Formula, Symmetry, System, Method, Remark, Result
RuZn7, "Fm-3m, cubic", under uniaxial strain of -1% in the [001] direction, PBEsol, -, electronic DOS in a window of about ±0.2 eV centered on the Fermi energy 0.477 states/eV per atom; uniaxial stress (tension positive) -1.066 GPa
Ba2Pd4As3Sb, P-4m2, -, HSE06, -, electronic DOS in a window of about ±0.2 eV centered on the Fermi energy 0.461 states/eV per atom
LuIrAl, "P-62m, hexagonal", -, HSE06, -, electronic DOS in a window of about ±0.2 eV centered on the Fermi energy 0.452 states/eV per atom
Ti3Mo5, "Cmmm, orthorhombic", -, PBEsol, -, electronic DOS in a window of about ±0.2 eV centered on the Fermi energy 1.291 states/eV per atom
Co3PtNi2, "P2/m, monoclinic", -, HSE06, -, electronic DOS in a window of about ±0.2 eV centered on the Fermi energy 0.290 states/eV per atom; degree of spin polarisation around EF -28.28 %; maximum atom-resolved spin moment 2.235 Bohr magnetons
VSnS2Se2, "Pm, monoclinic", "+4.5% (100) biaxial strain, out-of-plane dimension fixed", rev-vdW-DF2, -, electronic DOS in a window of about ±0.2 eV centered on the Fermi energy 0.494 states/eV per atom; degree of spin polarisation around EF 20.46 %; maximum atom-resolved spin moment 0.635 Bohr magnetons; energy difference ΔE with respect to the unstrained lattice 33.44 meV/atom; average in-plane stress (σxx + σyy)/2 (tensile > 0) 5.040 GPa
Mn2Sn, "P-62m, hexagonal", -, SCAN+rVV10, -, electronic DOS in a window of about ±0.2 eV centered on the Fermi energy 0.646 states/eV per atom; degree of spin polarisation around EF -49.54 %; maximum atom-resolved spin moment 3.520 Bohr magnetons
Ce2Ir3PdSi4, "P-4m2, tetragonal", -, PBEsol, "doubtful: the average over energy may be far from the value at the Fermi level itself, and can even change the other way", electronic DOS in a window of about ±0.2 eV centered on the Fermi energy 1.047 states/eV per atom
TiB, Pnma, -1.2% biaxial strain in the (010) plane, r2SCAN, -, electronic DOS in a window of about ±0.2 eV centered on the Fermi energy 0.449 states/eV per atom; energy difference ΔE with respect to the unstrained lattice 5.227 meV/atom; average in-plane stress (σxx + σyy)/2 (tensile > 0) -6.754 GPa
CoRuCuAl2, "P4mm, tetragonal", "[001], [100] shear strain component = +3.6%", SCAN+rVV10, -, electronic DOS in a window of about ±0.2 eV centered on the Fermi energy 0.654 states/eV per atom
Rh2CoPb, "I4/mmm, tetragonal", "[001], [100] shear strain component = +1.5%", r2SCAN, doubtful: it relaxed to a cell whose proportions differ from the given one's by over 8%, electronic DOS in a window of about ±0.2 eV centered on the Fermi energy 0.363 states/eV per atom; ⟨vF⟩ 5.970 10⁵ m/s; degree of spin polarisation around EF -10.03 %; maximum atom-resolved spin moment 2.114 Bohr magnetons; energy difference ΔE with respect to the unstrained lattice 0.855 meV/atom; shear stress component 1.188 GPa
Hf3B4, "Immm, orthorhombic", at 5 gigapascals, LDA, "doubtful: the average over energy may be far from the value at the Fermi level itself, and can even change the other way", electronic DOS in a window of about ±0.2 eV centered on the Fermi energy 0.398 states/eV per atom
Co2Pt, "Cmcm, orthorhombic", -3.6% axial strain along [100] at fixed cross-section, LDA, -, electronic DOS in a window of about ±0.2 eV centered on the Fermi energy 0.811 states/eV per atom; degree of spin polarisation around EF -49.70 %; maximum atom-resolved spin moment 1.682 Bohr magnetons; E_MAE (easy axis > 0) 0.301 meV/atom; K_MCA (> 0 for an easy axis) 4.248 MJ/m³; orbital contribution to the magnetic moment of the most magnetic element 0.041 Bohr magnetons
C15 ZrCr2, -, "biaxial ε∥ = +3%, (111) plane", r2SCAN, -, electronic DOS in a window of about ±0.2 eV centered on the Fermi energy 0.627 states/eV per atom; energy difference ΔE with respect to the unstrained lattice 18.39 meV/atom; average in-plane stress (σxx + σyy)/2 (tensile > 0) 6.494 GPa
SrAg6As2, "P4/mmm, tetragonal", at 3 gigapascals, OFR2, -, electronic DOS in a window of about ±0.2 eV centered on the Fermi energy 0.329 states/eV per atom
Zr4MoIr3, "I4/mmm, tetragonal", -, MVS, -, electronic DOS in a window of about ±0.2 eV centered on the Fermi energy 0.418 states/eV per atom
Cd4Sb2S, I4/mmm, on the lattice of Ca4Sb2S, PBEsol, -, electronic DOS in a window of about ±0.2 eV centered on the Fermi energy 0.541 states/eV per atom
yttrium hexaboride, "Pm-3m, cubic", "biaxial ε∥ = -2%, (110) plane", PBEsol, -, electronic DOS in a window of about ±0.2 eV centered on the Fermi energy 0.117 states/eV per atom; energy difference ΔE with respect to the unstrained lattice 7.640 meV/atom; average in-plane stress (σxx + σyy)/2 (tensile > 0) -6.492 GPa
Cd3PtGa3Ge2, "P-62m, hexagonal", at 9 gigapascals, PBEsol, doubtful, electronic DOS in a window of about ±0.2 eV centered on the Fermi energy 0.388 states/eV per atom
NbSeTe, -, sheet, LDA, -, electronic DOS in a window of about ±0.2 eV centered on the Fermi energy 1.049 states/eV per atom
TaMo3Pt2Co2, Fmm2, -, rMS-RPBEl, -, electronic DOS in a window of about ±0.2 eV centered on the Fermi energy 0.557 states/eV per atom
PdAuIn, Imma, -, LDA, doubtful, electronic DOS in a window of about ±0.2 eV centered on the Fermi energy 0.247 states/eV per atom
Ti4CdC2As, "P-6m2, hexagonal", cell parameters taken from Hf4CdC2As, r2SCAN+rVV10, -, electronic DOS in a window of about ±0.2 eV centered on the Fermi energy 0.713 states/eV per atom
CoNiW2P4, P-3m1, +1.5% shear strain between [0001] and [1-100], LDA, -, electronic DOS in a window of about ±0.2 eV centered on the Fermi energy 0.331 states/eV per atom